Calculated properties

| compound | symmetry | case | functional | remark | result |
|---|---|---|---|---|---|
| monoclinic CuNbO₃ | #14 | hole self-trapping | r²SCAN | - | self-trapping energy 0.27 eV; energy level above the valence band maximum 0.74 eV; distortion energy E_dist 0.47 eV |
| orthorhombic Ca₃InP₃ | #62 | self-trapped electron polaron | r²SCAN | no self-trapped carrier was found | self-trapping energy 0.00 eV |
| triclinic As₂Se₃ (arsenic selenide) | #2 | self-trapped electron polaron | r2SCAN+rVV10 | no self-trapped carrier was found | self-trapping energy 0.00 eV |
| monoclinic K₄(H₂P₂O₇)₂·H₂O | #15 | hole self-trapping | r²SCAN | - | self-trapping energy 1.63 eV; energy level above the valence band maximum 3.49 eV; distortion energy E_dist 1.86 eV |
| MgZnTe2 | I-42d | self-trapped electron | r2SCAN+rVV10 | no self-trapped carrier was found | self-trapping energy 0.00 eV |
| orthorhombic RbKS | #62 | hole self-trapping | r2SCAN+rVV10 | - | self-trapping energy 0.30 eV; energy level above the valence band maximum 0.79 eV; distortion energy E_dist 0.49 eV |
| γ-tantalum oxynitride | - | hole self-trapping | r²SCAN | - | self-trapping energy 0.16 eV; energy level above the valence band maximum 0.88 eV; distortion energy E_dist 0.72 eV |
| monoclinic NaCaSiO₃(OH) | #4 | self-trapped electron polaron | r²SCAN | no self-trapped carrier was found | self-trapping energy 0.00 eV |
| tetragonal zircon BiVO4 | I41/amd | self-trapped hole | r²SCAN | no self-trapped carrier was found | self-trapping energy 0.00 eV |
| orthorhombic SrY₂O₄ (strontium yttrium oxide) | #63 | hole self-trapping | r²SCAN | - | self-trapping energy 0.62 eV; energy level above the valence band maximum 1.74 eV; distortion energy E_dist 1.12 eV; activation energy for hopping 0.12 eV |
| chalcopyrite BeGeN₂ | - | self-trapped electron polaron | r²SCAN | no self-trapped carrier was found | self-trapping energy 0.00 eV |
| InAsS3 | Pnma | self-trapped electron | r2SCAN+rVV10 | no self-trapped carrier was found | self-trapping energy 0.00 eV |
| rhombohedral Sc₆MoO₁₂ | #148 | hole self-trapping | r²SCAN | - | self-trapping energy 0.68 eV; energy level above the valence band maximum 1.98 eV; distortion energy E_dist 1.30 eV; activation energy for hopping 0.18 eV |
| trigonal ordered Hg₀.₅Cd₀.₅Te | #156 | hole self-trapping | r2SCAN+rVV10 | no self-trapped carrier was found | self-trapping energy 0.00 eV |
| tetragonal ordered In₀.₅Al₀.₅N | #122 | self-trapped electron polaron | r²SCAN | no self-trapped carrier was found | self-trapping energy 0.00 eV |
| orthorhombic RbGe₃As₃ | #62 | self-trapped electron polaron | r2SCAN+rVV10 | no self-trapped carrier was found | self-trapping energy 0.00 eV |
| monoclinic SrCuInS₃ | #11 | self-trapped electron polaron | r²SCAN | no self-trapped carrier was found | self-trapping energy 0.00 eV |
| orthorhombic Sr₃AlAs₃ | #64 | hole self-trapping | r2SCAN+rVV10 | no self-trapped carrier was found | self-trapping energy 0.00 eV |
| monoclinic Ge₂SiO₆ | #15 | self-trapped electron polaron | r²SCAN | - | self-trapping energy 0.04 eV; level depth from the CBM (E_CBM − E) 2.36 eV; distortion energy E_dist 2.32 eV; activation energy for hopping 0.04 eV |
| spinel Y₂MgS₄ | - | hole self-trapping | r²SCAN | no self-trapped carrier was found | self-trapping energy 0.00 eV |
| Ba3Nb2O2(PO4)4 | P-1 | self-trapped hole | r²SCAN | - | self-trapping energy 1.08 eV; energy level above the valence band maximum 2.66 eV; distortion energy E_dist 1.58 eV |
| monoclinic Ca₂Sb₂S₅ | #14 | self-trapped electron polaron | r2SCAN+rVV10 | no self-trapped carrier was found | self-trapping energy 0.00 eV |
| orthorhombic YPS | #62 | self-trapped electron polaron | r²SCAN | no self-trapped carrier was found | self-trapping energy 0.00 eV |
| BaRh2Ge4S6 | Pbca | self-trapped electron | r²SCAN | no self-trapped carrier was found | self-trapping energy 0.00 eV |